formula  symmetry  functional  density of states within about 0.4 eV of the Fermi energy [states/eV per atom]
AgBSe2  C2/m  r2SCAN+SOC  0.290